Computed values

With DFT (PBE), we obtain for orthorhombic Zn5Pt6FeB3 (Cmcm, orthorhombic) a lattice constant a of 2.742 Å, a lattice constant b of 27.87 Å and a lattice constant c of 10.60 Å.
With DFT (PBEsol), we obtain for tetragonal SnZrPb2O6 (P4mm, tetragonal) a hole mass (harmonic mean over directions) of 0.995 m_e.
With AM05, we obtain for B2 ZnTi a volume of 14.8 Å³/atom.
With PBE+D3(BJ), we obtain for tetragonal ordered In0.5Al0.5Sb (P-4m2, tetragonal) (+0.5% uniaxial strain along [100]) a lowest optical phonon at the zone centre (negative if imaginary) of 47.64 cm⁻¹.